Simulation summary

compound, symmetry, system, functional, remark, result
SnZnSeTe, P63mc, "sheet, 2 layers", optB86b-vdW+U, doubtful, IP 6.08 eV
ordered In0.6Al0.4P0.2As0.8, "Imm2, no. 44", -, SevenNet-0 (machine-learned potential), -, θ_D from the mean sound velocity 248.5 K
EuRhAl4Si2, "P4/mmm, no. 123", "point defect Pd_Rh, 1/4 substitution", r²SCAN, -, electronic density of states near the Fermi level (within about 0.4 eV) 0.402 states/eV per atom; degree of spin polarisation around E_F 43.83 %; total spin moment m_s of the cell 27.52 μB; highest spin magnetic moment among all atomic sites 6.832 μB
PtNi3Zn4, "Pmmm, no. 47", "neutral point defect H_i, simulation box of 32 atoms", LDA, -, electronic density of states near the Fermi level (within about 0.4 eV) 0.325 states/eV per atom
(110) Ta8Au surface, "I4/mmm, no. 139", slab thickness = 13.6 Å, PBEsol, -, γ_surf 3.02 J/m²
Co4Al, C2/m, -, vdW-DF, -, electronic density of states near the Fermi level (within about 0.4 eV) 1.086 states/eV per atom; degree of spin polarisation around E_F -50.18 %; highest spin magnetic moment among all atomic sites 1.581 μB
orthorhombic Pt3Si, -, -, r²SCAN, -, length of lattice vector a 5.657 angstrom; length of lattice vector b 7.569 angstrom; cell length c 5.543 angstrom
(110) ScHfRhCo surface, "F-43m, no. 216", slab thickness = 8.9 Å, optB86b-vdW, -, WF 4.24 eV
(001) Au3Ag7 surface, "C2/m, no. 12", slab thickness = 14.3 Å, HSE06, doubtful: it includes the strain energy of another functional's geometry, γ_surf 0.99 J/m²
IrGe4, Ccce, "(001) surface, 11.4 Å film", r²SCAN, -, γ_surf 1.13 J/m²
Zr2NbCN2, "P-3m1, no. 164", -, HSE06, -, calculated E_gap 0.00 eV
W2MoVSe8, "Pmm2, no. 25", -, HSE06, -, electronic density of states near the Fermi level (within about 0.4 eV) 0.242 states/eV per atom
Sr2IrNiO6, I4/m, "(100) surface, 5.5 Å film", HSE06, doubtful: it includes the strain energy of another functional's geometry, γ_surf 1.32 J/m²
SnGe7C2, I-4m2, "(100) surface, 3.7 Å film", r²SCAN, doubtful, electronic density of states near the Fermi level (within about 0.2 eV) 0.200 states/eV per atom
Sr2PtAl, R3m, -, r²SCAN, -, formation energy per atom -0.71 eV atom⁻¹
(100) Co2Cu5 surface, "C2/m, no. 12", slab thickness = 8.2 Å, LDA, -, calculated E_gap 0.00 eV
CoCu7Pd, "Imm2, no. 44", -, PBEsol, -, formation energy per atom 0.05 eV atom⁻¹
(100) Nb6WRh surface, "I4/mmm, no. 139", slab thickness = 6.8 Å, rev-vdW-DF2, -, WF 4.78 eV
Ti3Fe5RuSi2Ge, "Cm, no. 8", -, LDA, doubtful: it includes the strain energy of another functional's geometry, enthalpy of mixing ΔH_mix from the Imm2 end members Ti3Fe5RuSi3 and Ti3Fe5RuGe3 -0.268 meV atom⁻¹
alpha-titanium(III) chloride, "R-3, no. 148", "free-standing 2D crystal, number of layers: 1", PET-OMat-S (machine-learned potential), doubtful: it includes the strain energy of another functional's geometry, formation energy per atom -1.81 eV atom⁻¹
ordered Zr0.75Ti0.25N, "P-1, no. 2", -, BEEF-vdW, -, electronic density of states near the Fermi level (within about 0.4 eV) 0.397 states/eV per atom
La2Pd3InSn4, "P-4m2, no. 115", "neutral point defect In_Sn (site 1 of 3), simulation box of 30 atoms", PBEsol, -, electronic density of states near the Fermi level (within about 0.4 eV) 0.395 states/eV per atom
Sr3Pd8Au, "C2/m, no. 12", "neutral point defect Au_i, vs. pure elements, 36 atoms/cell", PBEsol, doubtful: a label or description may not fit the structure that was computed, defect formation enthalpy ΔH_f 1.33 eV
(010) Sc3As2S surface, "Immm, no. 71", slab thickness = 8.0 Å, HSE06, -, WF 3.30 eV
ordered Ta0.25Nb0.75Co2, "P3m1, no. 156", "neutral point defect Co_Nb (next to 12 Co, 3 Nb and 1 Ta), simulation box of 36 atoms", PBEsol, -, electronic density of states near the Fermi level (within about 0.4 eV) 1.402 states/eV per atom; degree of spin polarisation around E_F -11.63 %; total spin moment m_s of the cell 12.53 μB; highest spin magnetic moment among all atomic sites 1.075 μB
D019 WIr3, "P63/mmc, no. 194", -, OFR2, -, electronic density of states near the Fermi level (within about 0.4 eV) 0.568 states/eV per atom
cubic pyrochlore calcium pyroniobate, -, "point defect Fe_Nb, 1/8 substitution", PBE0, -, calculated E_LUMO − E_HOMO 1.405 eV; total spin moment m_s of the cell 3 μB; highest spin magnetic moment among all atomic sites 2.744 μB
Mg2MnBr6, P-31m, -, rVV10, -, elastic tensor component C44 6.21 GPa; frequency of the highest optical mode at Γ in the computed cell 263.0 cm⁻¹; highest spin magnetic moment among all atomic sites 4.507 μB; Hill-averaged Poisson ratio 0.285
YbCuAs2, P4/nmm, "Ge substituting for As (8-fold site), 1 in 16", SOGGA, -, electronic density of states near the Fermi level (within about 0.4 eV) 0.233 states/eV per atom
Ba4As, "R-3m, no. 166", "point defect Sr_Ba (12-fold site), 1/28 substitution", PBEsol, -, electronic density of states near the Fermi level (within about 0.4 eV) 1.358 states/eV per atom
CsRbSn2O3, "R-3m, no. 166", "point defect N_O, 1/12 substitution", r²SCAN, -, length of lattice vector a 6.169 angstrom; cell length c 16.17 angstrom; average distance from the dopant site to its 2 nearest neighbors 2.030 angstrom; ΔV/V (per-atom volumes) 1.333 %
CdZn2S2Te, P3m1, "(11-20) surface, 8.1 Å film", HSE06, -, EA 3.58 eV